| formula | symmetry | method | result |
|---|---|---|---|
| cubic PbVO3 | - | r2SCAN+U | occupation n_2p per O atom 4.9; mean energy of the filled oxygen 2p states measured from the Fermi level -4.24 eV |
| Br5 Rb1 Ti1 | Imm2 | r2SCAN+rVV10 | electron effective mass along the a axis 4.6 m₀; effective mass of electrons along the crystallographic c axis 39 m₀ |